Computed values

We ran r²SCAN on Ti₂SiB₂ in P6₃/mmc and found that its V/N is 11.3 Å3/atom.
We ran r²SCAN on Ti₆CO₂ in P3̄1m and found that its magnetic moment is 0.00 μB per atom.
When the (101̄4) face of CrTiN₂ in R3̄m is calculated with r²SCAN, the surface energy per unit area is 1.50 J m-2.
We ran r²SCAN on the (001) face of MgAlF₅ in C2/c and found that its surface energy per unit area is 0.60 J m-2.
When CdSe in P3₁21 is calculated with r²SCAN+rVV10, the calculated E_g is 0.92 eV. As measured, CdSe (P63mc) has a band gap of 1.7 eV (300 K).
When RbKO in F4̄3m is calculated with r²SCAN, the V/N is 23.6 Å3/atom.
When Pt₃Ga₂Si₄ in P3̄m1 is calculated with r²SCAN, the crystallographic density D_x is 9.46 g/cm3, the formation energy ΔE_cp relative to the most competing phases is -5 meV atom⁻¹, the energy of cohesion is 5.14 eV/atom and the total density of states (TDOS) at E_F is 0.20 per eV per atom.
When rutile TiO2 in P42/mnm is calculated with r²SCAN, the crystallographic density D_x is 4.25 g/cm3 and the energy of cohesion is 6.77 eV/atom. When TiO2 (P42/mnm) is measured, the density is 4.25 g/cm³ (rutile, synthetic) and the cohesive energy is 6.63 eV per atom (rutile).
We ran r²SCAN+rVV10 on Rb₁₂Na₅MoBi₅Cl in Amm2 and found that its V/N is 43.4 Å3/atom.
We ran r²SCAN+rVV10 on Sr6WO6F6 in R-3 and found that its calculated E_g is 4.00 eV.
When Sc₃HfTaSnB₈Sb in P3m1 is calculated with r²SCAN, the bulk modulus is 139 GPa.
When ZrTaSi₃S in Cmcm is calculated with r²SCAN, the modulus of rigidity (G) is 89 GPa and the Young's modulus (Y) is 223 GPa.
We ran HSE on Li₃AsSe₄ in I4̄2m and found that its calculated E_g^dir is 2.42 eV.
We ran r²SCAN+rVV10 on KPdAs₂ in P2/m and found that its modulus of rigidity (G) is 16 GPa and its Young's modulus (Y) is 42 GPa.
When TaGeAs in Pnma is calculated with r²SCAN, the heat of formation is -0.34 eV/atom.
We ran r²SCAN+rVV10 on Cd₂Zn₅I₁₂ in P2₁/m and found that its heat of formation is -0.62 eV/atom.
When Bi₁₅TcO₈Se₁₆ in P4mm is calculated with r²SCAN+rVV10, the V/N is 23.9 Å3/atom.
We ran r²SCAN on L21 ScAg₂In and found that its heat of formation is -0.34 eV/atom.
When AlB2-type YB₂ in P6/mmm is calculated with r²SCAN, the crystallographic density D_x is 5.04 g/cm3, the formation energy ΔE_cp relative to the most competing phases is -5 meV atom⁻¹, the energy of cohesion is 6.13 eV/atom and the total density of states (TDOS) at E_F is 0.28 per eV per atom. Measurements on it find a density of 5.05 g/cm³ (AlB2 type, calculated from the unit cell).
We ran HSE on ordered Cd₀.₈Zn₀.₂Se in R3m and found that its calculated E_g is 1.57 eV.
We ran a learned potential, on slabs that it relaxed and DFT didn't on LiRe2Al5 in P4/mmm (face: (0 0 1)) and found that its area-weighted surface energy of the Wulff shape (MLIP-relaxed slabs, no DFT relaxation) is 1.73 J m-2, its Wulff area fraction of the main facet family from slabs relaxed with a machine-learning potential but not with DFT is 29 %, its equilibrium morphology flatness from MLFF-optimised slabs without DFT re-optimisation is 1.26, its Wulff shape elongation (MLIP-relaxed slabs, no DFT relaxation) is 1, its equilibrium morphology sphericity (slabs optimised by ML potential, not by DFT) is 0.93 and its Wulff area fraction of {001} from slabs relaxed with a machine-learned potential and not with DFT is 29 %.
We ran r²SCAN, from the Fermi surface on HfNi₃ in P6₃/mmc and found that its mean free-carrier plasma frequency ω_pl is 2.46 eV.
When Hf4Sn2N3 in C2/m is calculated with r²SCAN, the elongation of the Wulff shape is 1.01, the equilibrium crystal shape (ECS) flatness is 3.88, the area fraction of the dominant facet family in the Wulff shape is 65 %, the area-weighted mean surface energy from the Wulff construction is 0.64 J m-2, the formation energy ΔE_f for a 5 nm crystallite is -1.165 eV/atom and the Wulff crystal sphericity is 0.65.
We ran r²SCAN+rVV10 on Ta₄HgSe in P4mm and found that its magnetic moment is 0.00 μB per atom.